Formula	Space group	Theory	Elastic Debye temperature [K]
Cd6S2Se3Te	P31m	DFT-PBEsol	185.6
CdHg3S2Se2	#38	Stillinger-Weber (force field)	204.5